Simulation summary

CsRbBa2Hf2Ta2O12 (P-4m2) by DFT-r2SCAN -> formation energy -3.24 eV/atom
(11-24)-oriented Ni2Sn surface (P63/mmc), spin-paired calculation by DFT-r2SCAN -> work function 4.50 eV
ordered Mg0.75Cd0.25O (Pm-3m) by DFT-r2SCAN -> calculated band gap 1.84 eV
La23MoO26(O2)11 (Pm) by DFT-r2SCAN (remark: the magnetic order is undecided) -> net magnetic moment 0.01 μB/atom